Calculated properties

## Sb substituting for Si at the coincidence interface of tetragonal MoSi2(110) with TiN(001), substituting for Si 1.4 Å from the interface plane, one solute atom per 1.06 nm², matched at 6:12 surface cells, rotated by 1.7°, TiN strained by 2.7% and -3.8%
DFT-r2SCAN results
remark: not checked against measurements; an idealized interface, with no sites tried inside the TiN
ΔE_seg from a substitutional site in bulk MoSi2 (negative = attractive): -0.51 eV

## P on the Mo site at the (114)[1-10] symmetric tilt grain boundary in C11b MoSi2, substituting on the most compressed Mo site, one solute atom per 0.81 nm²
DFT-r2SCAN results
remark: not checked against measurements
ΔE_seg from a substitutional site in bulk MoSi2 (negative = attractive): -0.81 eV

## Al-substituted Mo site at the tetragonal MoSi2(110)–bcc Ta(110) coincidence-lattice interface, one solute atom per 1.06 nm², matched at 3:7 surface cells, rotated by 24.7°, Ta strained by 1.4% and -3.1%
DFT-PBEsol results
remark: not checked against measurements; an idealized interface, with no sites tried inside the Ta
minimum segregation energy over all sites, relative to a substitutional site in bulk MoSi2 (negative if bound): -1.79 eV

## S_Si at the coincidence interface of tetragonal MoSi2(110) with elemental Ti(0001), one solute atom per 0.71 nm², matched at 4:9 surface cells, rotated by 0.1°, Ti strained by 2.8% and 2.5%
DFT-PBEsol results
remark: not checked against measurements; an idealized interface, with no sites tried inside the Ti; a lower structure may exist; a lower, rearranged form isn't counted
minimum segregation energy over all sites, relative to a substitutional site in bulk MoSi2 (negative if bound): -1.57 eV